Calculated properties

When a free-standing (111) nanofilm (thickness 1.23 nm) of cobalt disilicide (space group Fm-3m) (12 atomic layers thick, terminated on each side by Si 0.77 Å above the next Co plane before relaxation, ordered top-side F adsorption at 8.2×10¹⁴ atoms/cm²) is calculated with RPBE on rescaled r2SCAN geometries, the density of states at the Fermi energy per conductor atom is 0.412 states/(eV atom).

We ran r2SCAN on PBEsol geometries on anti-site disordering in Ni5Al3 (space group Cmmm) (long-range order parameter S = 0.76, with 1 fully ordered and 0 fully disordered) (remark: a cell changed shape, which a film might not allow) and found that its g(E_F), electronic density of states per atom at the Fermi level is 0.52 states/(eV atom) and its per-atom energy increase over the pristine crystal is 0.091 eV/atom.

When a random distribution of Ti on the Si sublattice of pentatitanium trisilicide (space group P6_3/mcm) (defect-to-lattice-site ratio 6.2:100, corresponding to 17% of the silicon positions) is calculated with r2SCAN on PBEsol geometries, the g(E_F), electronic density of states per atom at the Fermi level is 0.74 states/(eV atom).

When a freestanding 0.79-nm-diameter nanowire oriented along the [111] direction of titanium mononitride (space group Fm-3m) (38-atom Ti19N19 repeat unit) is calculated with RPBE on rescaled r2SCAN geometries, the g(E_F), electronic density of states per atom at the Fermi level is 0.720 states/(eV atom).

When randomly distributed Si vacancies in titanium monosilicide (space group Pnma) (defect-to-lattice-site ratio 12.0:100, corresponding to 24% of the silicon positions) is calculated with r2SCAN on PBEsol geometries (remark: the lattice partly rebuilt itself on relaxing; a cell changed shape, which a film might not allow; not fully relaxed), the g(E_F), electronic density of states per atom at the Fermi level is 0.76 states/(eV atom).

When a freestanding 1-nm-diameter nanowire oriented along the [110] direction of cobalt monosilicide (space group P2_13) (46-atom Co23Si23 repeat unit) is calculated with PBEsol on rescaled r2SCAN geometries (remark: another spin state competes), the g(E_F), electronic density of states per atom at the Fermi level is 0.740 states/(eV atom).

When a free-standing 0.62 nm diameter [0001] nanowire of TaN (space group P-6m2) (8 atoms per repeat, as Ta4N4) is calculated with RPBE on rescaled r2SCAN geometries (remark: partly reconstructed from the ideal cut), the g(E_F), electronic density of states per atom at the Fermi level is 0.232 states/(eV atom).

We ran r2SCAN meta-GGA on a free-standing 0.47 nm diameter [111] nanowire of Mo (space group Im-3m) (3 atoms per repeat) (remark: the relaxation wasn't fully converged; magnetic here, unlike the bulk, perhaps spuriously; its moments are unsure; functionals differ widely on its moments; another spin state competes) and found that its g(E_F), electronic density of states per atom at the Fermi level is 0.883 states/(eV atom).

When randomly placed B atoms on N sites in Ta2N (space group P-3m1) (12.1 per 100 lattice sites, or 36% of the N sites) is calculated with GGA-PBEsol, the g(E_F), electronic density of states per atom at the Fermi level is 0.34 states/(eV atom).

When a free-standing (100) nanofilm (thickness 0.56 nm) of platinum silicide (space group Pnma) (8 atomic planes, both surfaces ending in Si 0.96 Å above the adjacent Pt plane as cut) is calculated with PBEsol + non-self-consistent spin-orbit coupling on rescaled r2SCAN geometries, the g(E_F), electronic density of states per atom at the Fermi level is 0.591 states/(eV atom).

When a freestanding 0.42-nm-diameter nanowire oriented along the [111] direction of cobalt aluminide (space group Pm-3m) (6-atom Al3Co3 repeat unit) is calculated with RPBE on rescaled PBEsol geometries, the g(E_F), electronic density of states per atom at the Fermi level is 0.900 states/(eV atom).

We ran r2SCAN meta-GGA on a free-standing (111) nanofilm (thickness 1.86 nm) of copper (space group Fm-3m) (9-atomic-layer slab, ordered H adsorption on the top side at a coverage of 9 × 10¹⁴ atoms/cm²) and found that its density of states at the Fermi energy per conductor atom is 0.286 states/(eV atom).

We ran r2SCAN meta-GGA on a free-standing (11-20) nanofilm (thickness 0.65 nm) of palladium silicide (space group P-62m) (asymmetric slab of 10 atomic layers, Pd-terminated top surface cut 0.44 Å above the next Pd plane) and found that its g(E_F), electronic density of states per atom at the Fermi level is 0.311 states/(eV atom).

When a free-standing (100) nanofilm (thickness 1.16 nm) of tantalum metal (space group Im-3m) (7-layer slab) is calculated with r2SCAN meta-GGA, the g(E_F), electronic density of states per atom at the Fermi level is 1.01 states/(eV atom).

When Ru80P20 in amorphous form (liquid-quenched) is calculated with GGA-PBEsol (remark: a learned potential made the glass), the electronic DOS N(ε_F) per atom is 0.88 states/(eV atom).

When Al2Ti in amorphous form (liquid-quenched) is calculated with r2SCAN on PBEsol geometries (remark: a learned potential made the glass), the electronic DOS N(ε_F) per atom is 0.61 states/(eV atom) and the energy above the Cmmm crystal is 0.253 eV/atom.

When B atoms dispersed at random in the lattice interstices of rhodium metal (space group Fm-3m) (12.0 defects per 100 lattice sites) is calculated with LDA on PBEsol geometries, the g(E_F), electronic density of states per atom at the Fermi level is 1.4 states/(eV atom).

We ran r2SCAN on PBEsol geometries on O atoms dispersed at random in the lattice interstices of nickel monoaluminide (space group Pm-3m) (2.8 defects per 100 lattice sites) (remark: not fully relaxed) and found that its g(E_F), electronic density of states per atom at the Fermi level is 0.38 states/(eV atom).

We ran RPBE on rescaled r2SCAN geometries on a freestanding 0.59-nm-diameter nanowire oriented along the [0001] direction of molybdenum phosphide (space group P-6m2) (6-atom Mo3P3 repeat unit) and found that its g(E_F), electronic density of states per atom at the Fermi level is 0.154 states/(eV atom).

When a freestanding 1.26-nm-diameter nanowire oriented along the [100] direction of molybdenum disilicide (space group I4/mmm) (30-atom Mo10Si20 repeat unit) is calculated with PBEsol on rescaled r2SCAN geometries, the g(E_F), electronic density of states per atom at the Fermi level is 0.380 states/(eV atom).

We ran RPBE on rescaled r2SCAN geometries on a free-standing 0.85 nm diameter [100] nanowire of TiAl (space group P4/mmm) (indices of the four-atom cell, 14 atoms per repeat, as Al7Ti7) (remark: another spin state competes) and found that its g(E_F), electronic density of states per atom at the Fermi level is 0.685 states/(eV atom).

When a random distribution of Si on the Ru sublattice of ruthenium monosilicide (space group Pm-3m) (defect-to-lattice-site ratio 2.8:100, corresponding to 6% of the ruthenium positions) is calculated with GGA-PBEsol, the g(E_F), electronic density of states per atom at the Fermi level is 0.22 states/(eV atom).

When a free-standing (100) nanofilm (thickness 0.19 nm) of Mo3Al (space group Pm-3n) (1 atomic layer, both faces Al/Mo-terminated) is calculated with r2SCAN meta-GGA (remark: magnetic here, unlike the bulk, perhaps spuriously; functionals differ widely on its moments), the g(E_F), electronic density of states per atom at the Fermi level is 0.868 states/(eV atom).

When randomly distributed Ni vacancies in Ni2Al3 (space group P-3m1) (defect-to-lattice-site ratio 3.0:100, corresponding to 8% of the nickel positions) is calculated with LDA on PBEsol geometries, the g(E_F), electronic density of states per atom at the Fermi level is 0.30 states/(eV atom).

When a free-standing 0.64 nm thick (001) film of TiSi2 (space group Fddd) (with a the shortest axis and c the longest, 3 atomic layers, with 5.1 N atoms/nm² adsorbed in an ordered layer on the top face) is calculated with RPBE on rescaled r2SCAN geometries, the density of states at the Fermi energy per conductor atom is 0.467 states/(eV atom).

When a free-standing (110) nanofilm (thickness 0.57 nm) of copper dialuminide (space group I4/mcm) (5-atomic-layer slab with two Al-terminated surfaces, each cleaved 1.35 Å above the underlying Al layer, top side carrying an ordered O adlayer of 4.9 × 10¹⁴ atoms/cm²) is calculated with r2SCAN meta-GGA, the density of states at the Fermi energy per conductor atom is 0.215 states/(eV atom).

We ran RPBE on rescaled r2SCAN geometries on a freestanding 0.49-nm-diameter nanowire oriented along the [100] direction of tantalum phosphide (space group I4_1md) (4-atom Ta2P2 repeat unit) and found that its smeared DOS at E_F (Fermi level inside the gap) is 0.143 states/(eV atom).

We ran r2SCAN meta-GGA on a free-standing 0.95 nm thick (110) film of Ir (space group Fm-3m) (7 atomic layers) and found that its g(E_F), electronic density of states per atom at the Fermi level is 1.37 states/(eV atom).

We ran GGA-PBEsol on randomly placed Al atoms on Sc sites in Al3Sc (space group Pm-3m) (12.0 per 100 lattice sites, or 48% of the Sc sites) and found that its g(E_F), electronic density of states per atom at the Fermi level is 0.42 states/(eV atom).

When a random distribution of F on the Ir sublattice of IrAl (space group Pm-3m) (defect-to-lattice-site ratio 2.8:100, corresponding to 6% of the iridium positions) is calculated with LDA on PBEsol geometries (remark: many defects may have changed form on relaxing), the g(E_F), electronic density of states per atom at the Fermi level is 0.15 states/(eV atom).

We ran r2SCAN on PBEsol geometries on anti-site disordering in Al2Y (space group Fd-3m) (long-range order parameter S = 0.01, with 1 fully ordered and 0 fully disordered) (remark: the lattice partly rebuilt itself on relaxing; a cell changed shape, which a film might not allow) and found that its g(E_F), electronic density of states per atom at the Fermi level is 0.54 states/(eV atom) and its per-atom energy increase over the pristine crystal is 0.293 eV/atom.

When Ru80N20 in amorphous form (liquid-quenched) is calculated with GGA-PBEsol (remark: a learned potential made the glass), the electronic DOS N(ε_F) per atom is 0.87 states/(eV atom).